Calculated properties

[scalar-relativistic MP2] isolated neutral Ru–Ru diatomic system, lowest unrestricted SCF solution located (remark: unlike r2SCAN's): 2M_S at R = 0.7 Å = 4, 2M_S at R = 2 Å = 0.00
[scalar-relativistic ωB97M-V] an isolated pair of neutral H and Ir atoms, lowest electronic state found, spin-unrestricted (remark: unlike r2SCAN's): 2M_S at R = 0.6 Å = 2, 2M_S at R = 0.7 Å = 2, 2M_S at R = 0.8 Å = 2
[scalar-relativistic PBE0] neon–strontium neutral-atom pair in isolation, lowest unrestricted SCF solution located (remark: unlike r2SCAN's): 2M_S at R = 0.3 Å = 2, 2M_S at R = 0.35 Å = 2, 2M_S at R = 0.4 Å = 2, 2M_S at R = 0.45 Å = 2, 2M_S at R = 0.5 Å = 2, 2M_S at R = 0.6 Å = 2
[scalar-relativistic r2SCAN] nitrogen–silver neutral-atom pair in isolation, lowest unrestricted SCF solution located: 2M_S at R = 1.6 Å = 2, 2M_S at R = 1.8 Å = 2, 2M_S at R = 2 Å = 2
[scalar-relativistic r2SCAN] an isolated pair of neutral Na and Sr atoms, lowest electronic state found, spin-unrestricted: 2M_S at R = 0.5 Å = 1, 2M_S at R = 0.6 Å = 1, 2M_S at R = 0.7 Å = 3, 2M_S at R = 0.8 Å = 3, 2M_S at R = 0.9 Å = 1, 2M_S at R = 1 Å = 1
[scalar-relativistic r2SCAN] manganese–gallium neutral-atom pair in isolation, lowest unrestricted SCF solution located: 2M_S at R = 0.6 Å = 0.00, 2M_S at R = 0.7 Å = 0.00, 2M_S at R = 0.8 Å = 0.00, 2M_S at R = 0.9 Å = 0.00, 2M_S at R = 1 Å = 0.00, 2M_S at R = 1.1 Å = 2
[scalar-relativistic Hartree-Fock] hydrogen–manganese neutral-atom pair in isolation, lowest unrestricted SCF solution located (remark: unlike r2SCAN's): 2M_S at R = 1.2 Å = 6, 2M_S at R = 1.3 Å = 6
[scalar-relativistic Hartree-Fock] krypton–zirconium neutral-atom pair in isolation, lowest unrestricted SCF solution located (remark: unlike r2SCAN's): 2M_S at R = 0.6 Å = 2, 2M_S at R = 0.7 Å = 2, 2M_S at R = 0.8 Å = 2, 2M_S at R = 0.9 Å = 2, 2M_S at R = 1 Å = 2, 2M_S at R = 1.1 Å = 6
[scalar-relativistic Hartree-Fock] tin–hafnium neutral-atom pair in isolation, lowest unrestricted SCF solution located (remark: unlike r2SCAN's): 2M_S at R = 0.4 Å = 2, 2M_S at R = 0.45 Å = 2, 2M_S at R = 1.1 Å = 4, 2M_S at R = 1.2 Å = 4, 2M_S at R = 1.3 Å = 4, 2M_S at R = 1.6 Å = 2
[scalar-relativistic PBE0] zirconium–xenon neutral-atom pair in isolation, lowest unrestricted SCF solution located (remark: unlike r2SCAN's): 2M_S at R = 0.6 Å = 2, 2M_S at R = 1.5 Å = 2, 2M_S at R = 1.6 Å = 2
[scalar-relativistic LDA] an isolated pair of neutral P and Lu atoms, lowest electronic state found, spin-unrestricted (remark: unlike r2SCAN's): 2M_S at R = 1.2 Å = 0.00
[scalar-relativistic Hartree-Fock] zinc–tellurium neutral-atom pair in isolation, lowest unrestricted SCF solution located (remark: unlike r2SCAN's): 2M_S at R = 0.4 Å = 2, 2M_S at R = 0.45 Å = 2, 2M_S at R = 2.2 Å = 2, 2M_S at R = 2.4 Å = 2
[scalar-relativistic LDA] an isolated pair of neutral Ar and Cr atoms, lowest electronic state found, spin-unrestricted (remark: unlike r2SCAN's): 2M_S at R = 1.8 Å = 4
[scalar-relativistic Hartree-Fock] tin–lead neutral-atom pair in isolation, lowest unrestricted SCF solution located (remark: unlike r2SCAN's): 2M_S at R = 0.5 Å = 2, 2M_S at R = 0.6 Å = 6, 2M_S at R = 2 Å = 2
[scalar-relativistic Hartree-Fock] titanium–arsenic neutral-atom pair in isolation, lowest unrestricted SCF solution located (remark: unlike r2SCAN's): 2M_S at R = 1.8 Å = 3
[scalar-relativistic r2SCAN] helium–antimony neutral-atom pair in isolation, lowest unrestricted SCF solution located: 2M_S at R = 2.4 Å = 3, 2M_S at R = 2.6 Å = 3, 2M_S at R = 2.8 Å = 3, 2M_S at R = 3 Å = 3, 2M_S at R = 3.25 Å = 3
[scalar-relativistic LDA] krypton–cadmium neutral-atom pair in isolation, lowest unrestricted SCF solution located (remark: unlike r2SCAN's): 2M_S at R = 0.45 Å = 2, 2M_S at R = 0.6 Å = 0.00, 2M_S at R = 0.7 Å = 0.00
[scalar-relativistic PBE0] iron–ruthenium neutral-atom pair in isolation, lowest unrestricted SCF solution located (remark: unlike r2SCAN's): 2M_S at R = 1.5 Å = 0.00
[scalar-relativistic MP2] a free neutral Ti atom, lowest spin-unrestricted state found: net number of unpaired spins = 2
[scalar-relativistic ωB97M-V] aluminum–bromine neutral-atom pair in isolation, lowest unrestricted SCF solution located (remark: unlike r2SCAN's): 2M_S at R = 0.3 Å = 2, 2M_S at R = 0.45 Å = 2, 2M_S at R = 0.5 Å = 2
[scalar-relativistic r2SCAN] strontium–cadmium neutral-atom pair in isolation, lowest unrestricted SCF solution located (remark: spin-contaminated, so the true ground state's may differ): 2M_S at R = 0.4 Å = 0.00
[scalar-relativistic r2SCAN] barium–thallium neutral-atom pair in isolation, lowest unrestricted SCF solution located: 2M_S at R = 2.8 Å = 3
[scalar-relativistic Hartree-Fock] niobium–lanthanum neutral-atom pair in isolation, lowest unrestricted SCF solution located (remark: unlike r2SCAN's): 2M_S at R = 1.2 Å = 0.00, 2M_S at R = 1.4 Å = 2, 2M_S at R = 1.5 Å = 2, 2M_S at R = 1.6 Å = 2, 2M_S at R = 1.8 Å = 2, 2M_S at R = 2 Å = 2
[scalar-relativistic ωB97M-V] arsenic–lutetium neutral-atom pair in isolation, lowest unrestricted SCF solution located (remark: unlike r2SCAN's): 2M_S at R = 1.2 Å = 0.00